First-principles data

Formula; Symmetry; System; Method; Surface energy [J/m2]
La8Ag7AuO16; #2; (120) slab; r2SCAN meta-GGA; 0.6
CaIn5O8; #216; (111) slab; r2SCAN meta-GGA; 0.8
LiNiAsO4; #74; (010) slab; r2SCAN meta-GGA; 1.1
L21 Ir2MnGa; -; (111) slab; r2SCAN meta-GGA; 2.5
TiCrAs; #189; (0001) slab, no spin; DFT (PBEsol); 2.5
Ac3P2S; Immm; (001) surface; DFT (PBEsol); 0.9
CrVO4-type vanadium(III) orthophosphate; #63; (011) slab; r²SCAN+U+rVV10; 1.3
CaHo2Te2Se2; #10; (10-1) slab; r²SCAN+rVV10; 0.6